{"formula": "Ir(111)-(2×2)-O (θ = 1/4, fcc sites)", "case": "surface O atom (bonded to Ir, and to C and Si of the adsorbate; 1.1 Å above the adsorbate-free surface's top heavy atom) beside reacted SiMe3(NMe2) (split into C4H12NSi (on Ir and O) and CH3 (on O)), coverage 0.98 per nm²", "xc": "r²SCAN+rVV10", "remark": "other products may be lower", "internuclear distance of the oxygen-iridium bond [angstrom]": 2.38, "d(O–C_ads) [angstrom]": 1.44, "d(O–Si_ads) [angstrom]": 1.67}